DFT results

luzonite-type Ga₀.₇₅Al₀.₂₅As, Ga-site Be, atomically ordered alloy; HSE06 (remark: not checked against measurements); max. stable charge state q: 0.00 e; q_min (lowest stable charge state): -1 e
α-quartz GeO₂, O-site Br; DD-RSH-CAM (remark: a further charge may be stable; the carriers may be the host's own; a charge may not be stable; this method missed its lab check); max. stable charge state q: 3 e
orthorhombic Sb2Se3 in Pnma, Bi on Se's site, on the 4c site with 3 Sb neighbours at a mean 2.87 Å; HSE06 (remark: a lower state may be missing; not checked against measurements); max. stable charge state q: 1 e
InSb-I, In-site Ca; DD-RSH-CAM (remark: a further charge may be stable; this method missed its lab check); max. stable charge state q: 0.00 e; q_min (lowest stable charge state): -1 e
trigonal LiNbO₃, Nb-site Pd; HSE06 (remark: a further charge may be stable); max. stable charge state q: 4 e; q_min (lowest stable charge state): -4 e
rhombohedral MoS₂, Mo-site Be; HSE06 (remark: a further charge may be stable); max. stable charge state q: 0.00 e
wurtzite BeO, Ar interstitial; r²SCAN with HSE06 band edges (remark: the carriers may be the host's own; a lower state may be missing; a further charge may be stable; the guest may have taken a host atom's site); max. stable charge state q: 2 e
ordered Mg₀.₁₂₅Zn₀.₈₇₅Se in F4̄3m, Zn-site As, atomically ordered alloy, substitution at the 4b Wyckoff site, 4 neighbouring Se atoms, average site–Se distance 2.47 Å; DD-RSH-CAM (remark: a charge may not be stable); max. stable charge state q: 3 e
ordered Ga₀.₇₅Al₀.₂₅P in P4̄3m, F interstitial, atomically ordered alloy; DD-RSH-CAM (remark: a lower state may be missing; this method missed its lab check); max. stable charge state q: 1 e; q_min (lowest stable charge state): -1 e
trigonal YOF, Ag interstitial; r²SCAN with HSE06 band edges (remark: a lower state may be missing; the carriers may be the host's own; a charge may not be stable; a further charge may be stable); max. stable charge state q: 3 e
cubic Y2O3 in Ia-3, interstitial Ni; DD-RSH-CAM (remark: a lower state may be missing; the carriers may be the host's own; a charge may not be stable; a further charge may be stable; this method missed its lab check); max. stable charge state q: 4 e
ordered AlSb₀.₇₅As₀.₂₅ in P4̄3m, Ti interstitial, atomically ordered alloy; DD-RSH-CAM (remark: a lower state may be missing; a further charge may be stable; this method missed its lab check); max. stable charge state q: 2 e; q_min (lowest stable charge state): 0.00 e
zircon-type ZrSiO₄, Zr-site Mo; HSE06; max. stable charge state q: 2 e
GaAl3P4 in P-43m, interstitial Mo, an ordered alloy; HSE06 (remark: a lower state may be missing; a further charge may be stable; this method missed its lab check); max. stable charge state q: 2 e; q_min (lowest stable charge state): 0.00 e
ordered Mg₀.₅Zn₀.₅O in Pmc2₁, O-site C, ordered alloy, Wyckoff position 2a, neighbors: 2 Mg + 2 Zn, mean distance 1.98 Å; HSE06; max. stable charge state q: 6 e; q_min (lowest stable charge state): -1 e
tellurobismuthite (Bi₂Te₃), Bi-site Mg; HSE06 (remark: this method missed its lab check); max. stable charge state q: 0.00 e; q_min (lowest stable charge state): -1 e
zinc-blende ZnS in F4̄3m, S-site F; r²SCAN with HSE06 band edges (remark: this method missed its lab check); max. stable charge state q: 1 e; q_min (lowest stable charge state): -1 e
normal spinel MgAl₂O₄, Mg-site P; HSE06; max. stable charge state q: 3 e; q_min (lowest stable charge state): -1 e
ZnInGaO₄ in R3m, Ga-site Al; DD-RSH-CAM (remark: the carriers may be the host's own; a charge may not be stable; a further charge may be stable); max. stable charge state q: 1 e
Bi₃SbTe₆ in R3̄m, N interstitial, atomically ordered alloy; r²SCAN+rVV10 with HSE06 band edges (remark: a lower state may be missing; a further charge may be stable; this method missed its lab check); max. stable charge state q: 0.00 e; q_min (lowest stable charge state): -1 e
Pb₂ZrTiO₆ in R3m, Ti-site Ga; HSE06 (remark: a lower state may be missing; a further charge may be stable; not checked against measurements); max. stable charge state q: 3 e
ordered Ga₀.₈₇₅Al₀.₁₂₅As in F4̄3m, Al-site Nb, atomically ordered alloy; HSE06; max. stable charge state q: 1 e; q_min (lowest stable charge state): 0.00 e
ordered AlSb₀.₁₂₅As₀.₈₇₅ in F4̄3m, Al-site Na, ordered alloy, 16e site, 4 As neighbours at a mean 2.48 Å; DD-RSH-CAM (remark: a further charge may be stable); max. stable charge state q: 0.00 e; q_min (lowest stable charge state): -2 e
WO₃ in P2₁/c, O-site N, 4e Wyckoff site, 2 W neighbours, mean distance 1.97 Å; r²SCAN with HSE06 band edges (remark: this method missed its lab check); max. stable charge state q: 5 e; q_min (lowest stable charge state): -1 e
ordered Mg₀.₅Zn₀.₅Se in P4̄m2, Ni interstitial, atomically ordered alloy; r²SCAN+rVV10 with HSE06 band edges (remark: a lower state may be missing; a further charge may be stable); max. stable charge state q: 2 e; q_min (lowest stable charge state): 0.00 e
anatase (TiO₂), Ti-site Ag; HSE06 (remark: a further charge may be stable); max. stable charge state q: 2 e
HfSiO₄ in I4₁/amd, Si-site W; DD-RSH-CAM (remark: a further charge may be stable); max. stable charge state q: 2 e; q_min (lowest stable charge state): -4 e
zinc-blende GaP, Ga-site Re; HSE06; max. stable charge state q: 1 e; q_min (lowest stable charge state): -1 e
ordered GeSe₀.₇₅S₀.₂₅ in P1̄, O interstitial, atomically ordered alloy; r²SCAN+rVV10 with HSE06 band edges (remark: a further charge may be stable; a lower state may be missing); max. stable charge state q: 0.00 e; q_min (lowest stable charge state): -2 e
ordered Mg₀.₂₅Zn₀.₇₅Se in P4̄3m, Se-site N, atomically ordered alloy; HSE06 (remark: a lower state may be missing; a further charge may be stable; not checked against measurements); max. stable charge state q: 1 e; q_min (lowest stable charge state): -1 e
cristobalite-like GeSe₂ in I4̄2d, Ge-site Co; r²SCAN+rVV10 with HSE06 band edges (remark: a further charge may be stable; this method missed its lab check); max. stable charge state q: 1 e; q_min (lowest stable charge state): -2 e
rhombohedral BaTiO₃, Ba-site Mg; DD-RSH-CAM (remark: the carriers may be the host's own; a charge may not be stable; a further charge may be stable); max. stable charge state q: 2 e